DFT results

We ran r²SCAN+rVV10 on monoclinic C4INdSe in Pm, #6 (no spin) and found that its ΔEf is -0.80 eV per atom.
When trigonal Sc2Te in P-3m1, #164 is calculated with DFT-PBE, the ΔEf is -0.60 eV per atom.
We ran r²SCAN+U on VO in P42/mmc and found that its ΔEf is -1.77 eV per atom. When VO (NaCl type, Fm-3m) is measured, the formation enthalpy is -420 kJ/mol.
When monoclinic As2Si2Te in Cc, #9 is calculated with DFT (r2SCAN), the ΔEf is -0.03 eV per atom.
When cubic GdInPd2 in Fm-3m, #225 is calculated with DFT (r2SCAN), the ΔEf is -0.81 eV per atom.
When monoclinic Al2ClFO2 in P2_1/m, #11 is calculated with r²SCAN+rVV10, the ΔEf is -3.12 eV per atom.
We ran r²SCAN+rVV10 on Cs3LuCl6 in P21/c and found that its ΔEf is -2.51 eV per atom.
We ran DFT (r2SCAN) on orthorhombic ordered Ba0.5Sr1.5NbMoO6 in P222, #16 and found that its ΔEf is -2.91 eV per atom.
We ran DFT (r2SCAN) on tetragonal Li3O4Pa in I4/mmm, #139 and found that its ΔEf is -2.90 eV per atom.
When tetragonal Mn3Pt2 in I4/mmm, #139 is calculated with DFT-PBE, the ΔEf is -0.28 eV per atom.
When HgV2O6 in I4/mmm is calculated with r²SCAN+U, the ΔEf is -1.84 eV per atom.
When monoclinic BiBrMgS2 in C2/m, #12 is calculated with DFT (r2SCAN), the ΔEf is -1.09 eV per atom.
We ran DFT (r2SCAN) on HfZr5 in Pmmm and found that its ΔEf is -0.01 eV per atom.
When Na2MoSiF6 in Fm-3m is calculated with r²SCAN+U, the ΔEf is -2.42 eV per atom.
When monoclinic BeBiCl5 in C2/m, #12 is calculated with r²SCAN+rVV10, the ΔEf is -1.37 eV per atom.
We ran r²SCAN+rVV10 on wurtzite-derived BeCN2 and found that its ΔEf is -0.54 eV per atom.
When tetragonal AgNaO in I4/mmm, #139 is calculated with r²SCAN+rVV10, the ΔEf is -0.90 eV per atom.
We ran DFT-PBE on monoclinic S3SiSn in P2_1/c, #14 and found that its ΔEf is -0.55 eV per atom.
We ran DFT-PBE on hexagonal Br3CsNb in P6_3/mmc, #194 and found that its ΔEf is -1.13 eV per atom.
We ran DFT (r2SCAN) on trigonal Co2GaGe2 in P3m1, #156 and found that its ΔEf is -0.08 eV per atom.
We ran DFT-PBE on brownmillerite GaO5ScSr2 and found that its ΔEf is -2.80 eV per atom.
We ran DFT (r2SCAN) on tetragonal BCHfNi in P4/nmm, #129 and found that its ΔEf is -0.68 eV per atom.
When triclinic HfO8P2Sn in P1, #1 is calculated with DFT-PBE, the ΔEf is -2.44 eV per atom.
When rhombohedral ordered Mg0.5Zn0.5TiO3 in R3, #146 is calculated with hybrid DFT (HSE06), the ΔEf is -2.81 eV per atom.